Calculations on C₁₃H₁₃N₃O₂S in P-1 with r²SCAN+rVV10 yield a hole mass (at 9° from c) of 6.7 m_e, a hole mass (at 16° from [11−1]) of 17 m_e and a hole mass (at 18° from the normal to the bc plane) of 30 m_e. With r2SCAN, we obtain for F₅PuRb in C2/c a hole mass (along c) of 26 m_e. Calculations on AgAlTe₄Zn₂ in I-42m with r²SCAN+rVV10 yield a hole mass (in the ab plane) of 0.59 m_e and a hole mass (along c) of 0.53 m_e. With r²SCAN+rVV10, we obtain for AsRbSr in P4/nmm a hole mass (in the ab plane) of 1.4 m_e and a hole mass (along c) of 0.87 m_e. Calculations on Dy₂S₄Sr in Pnma with r2SCAN yield a hole mass (along a) of 0.51 m_e, a hole mass (along c) of 1.4 m_e and a hole mass (along b) of 2.5 m_e. Calculations on Cs₂Cu₂Te₃ in P-1 with r²SCAN+rVV10 yield a hole mass (at 14° from [110]) of 0.80 m_e, a hole mass (at 8° from [1−10]) of 1.5 m_e and a hole mass (at 4° from the normal to the ab plane) of 5.6 m_e. With r²SCAN+rVV10, we obtain for Br₂PdS₄Se₂ in P-1 a hole mass (at 27° from [1−11]) of 1.8 m_e, a hole mass (at 11° from [11−1]) of 4.1 m_e and a hole mass (at 5° from [1−1−1]) of 4.3 m_e. With r2SCAN, we obtain for AgInZrS4 in Imma a hole mass (along a) of 0.60 m_e, a hole mass (along c) of 1.2 m_e and a hole mass (along b) of 1.4 m_e. Calculations on BiCa₂EuNa₃Sb₂ in Amm2 with r²SCAN+rVV10 yield a hole mass (along a) of 3.0 m_e. With r²SCAN+rVV10, we obtain for palladium thiophosphate in P-3m1 a hole mass (in the ab plane) of 1.6 m_e and a hole mass (along c) of 2.1 m_e. Calculations on GeTe₄Zr in Cmc2₁ with r²SCAN+rVV10 yield a hole mass (along c) of 0.31 m_e, a hole mass (along b) of 0.60 m_e and a hole mass (along a) of 0.84 m_e. Calculations on β-barium metaphosphate with r2SCAN yield a hole mass (along b) of 2.8 m_e, a hole mass (along c) of 13 m_e and a hole mass (along a) of 31 m_e. Calculations on C6H18Cl2N2O2 in P-1 with r²SCAN+rVV10 yield a hole mass (at 16° from [101]) of 6.8 m_e and a hole mass (at 9° from [10−1]) of 23 m_e. Calculations on K3La(BO3)2 in Pnnm with r2SCAN yield a hole mass (along c) of 1.6 m_e, a hole mass (along b) of 2.0 m_e and a hole mass (along a) of 8.1 m_e. With r²SCAN+rVV10, we obtain for K₃PaSr₂Te₆ in C2/m a hole mass (normal to the bc plane) of 1.8 m_e, a hole mass (along b) of 2.7 m_e and a hole mass (along c) of 6.9 m_e. Calculations on ErK₄S₈Tb₃ in R-3m with r²SCAN+rVV10 yield a hole mass (in the ab plane) of 0.61 m_e and a hole mass (along c) of 3.6 m_e. With r2SCAN, we obtain for Na₂S₅SiTi in Cmc2₁ a hole mass (along a) of 0.38 m_e and a hole mass (along c) of 6.6 m_e. With r²SCAN+U+rVV10, we obtain for K₂Co(C₂O₄)₂·6H₂O in P2₁/c a hole mass (along a) of 8.0 m_e and a hole mass (along b) of 11 m_e. Calculations on Ba₄Mn₂O₁₀Pt in Cmce with r²SCAN+U yield a hole mass (along a) of 3.8 m_e, a hole mass (along b) of 13 m_e and a hole mass (along c) of 13 m_e. With r²SCAN+rVV10, we obtain for Bi₂K₃NdSe₆ in C2/m a hole mass (along a) of 0.67 m_e and a hole mass (along b) of 0.68 m_e. With r²SCAN+rVV10, we obtain for Br₄SbTl in C2/c a hole mass (at 10° from the normal to the bc plane) of 0.69 m_e, a hole mass (at 10° from c) of 1.9 m_e and a hole mass (along b) of 5.8 m_e. Calculations on K₃LaO₃ in Imma with r2SCAN yield a hole mass (along a) of 2.2 m_e and a hole mass (along b) of 5.2 m_e. With r²SCAN+U, we obtain for CoMg₃₀O₃₂Zn in P4/mmm a hole mass (in the ab plane) of 17 m_e and a hole mass (along c) of 0.72 m_e. With r2SCAN, we obtain for CaGeIrO₅ in C2/c a hole mass (along c) of 0.56 m_e, a hole mass (along b) of 17 m_e and a hole mass (normal to the bc plane) of 27 m_e.